TiV$_{2}$Pd$_{8}$ (space group C2/m, no. 12)
functional: r²SCAN
titanium 3d occupation number per atom: 2.6
centre of gravity of the occupied Ti 3d states with respect to the Fermi energy: -2.45 eV
vanadium 3d occupation number per atom: 3.7
centre of gravity of the occupied V 3d states with respect to the Fermi energy: -1.81 eV
palladium 4d occupation number per atom: 9.3
centre of gravity of the occupied Pd 4d states with respect to the Fermi energy: -3.23 eV

Ti$_{5}$Al$_{11}$ (space group P4mm, no. 99)
functional: r²SCAN
remark: metallic, and in good metals electrons carry most of the heat
ratio of bulk modulus to shear modulus: 1.29
v$_{l}$: 8.18 km s⁻¹
speed of sound (transverse waves): 5.05 km s⁻¹
v$_{m}$: 5.57 km s⁻¹
Debye temperature: 663 K
amorphous limit of the lattice thermal conductivity: 1.6 W m-1 K-1

(C$_{10}$H$_{6}$)(C$_{8}$H$_{4}$N$_{2}$) (space group P$\bar{1}$, no. 2)
functional: HSE
calculated minimum direct band gap: 3.46 eV
calculated energy gap including spin-orbit interaction: 3.43 eV

NiSc$_{6}$Se$_{5}$ (space group C2/m, no. 12)
functional: r²SCAN
nickel 3d occupation number per atom: 8.7
centre of gravity of the occupied Ni 3d states with respect to the Fermi energy: -2.41 eV
scandium 3d occupation number per atom: 1.9
centre of gravity of the occupied Sc 3d states with respect to the Fermi energy: -2.53 eV
selenium 4p occupation number per atom: 4.8
centre of gravity of the occupied Se 4p states with respect to the Fermi energy: -4.53 eV

TaCoIr$_{2}$ (space group P4/mmm, no. 123)
functional: r²SCAN
N(E$_{F}$) including spin-orbit coupling: 0.49 per eV per atom
cohesion energy calculated with SO coupling: 6.77 eV per atom

C$_{24}$H$_{20}$Cl$_{2}$N$_{4}$ (space group P$\bar{1}$, no. 2)
functional: r2SCAN+rVV10
calculated minimum direct band gap: 2.67 eV

Cs$_{2}$LaAcO$_{4}$ (space group P2/m, no. 10)
functional: r²SCAN
heat of formation: -2.8 eV per atom

K$_{3}$YSi$_{2}$O$_{7}$ (space group P6$_{3}$/mmc, no. 194)
functional: r2SCAN + SOC
valence-band spin splitting Δ$_{v}$: 0.00 meV
α (VB spin splitting): 0.00 eV Å
conduction band spin-splitting energy: 0.00 meV
conduction-band spin-splitting coefficient α: 0.00 eV Å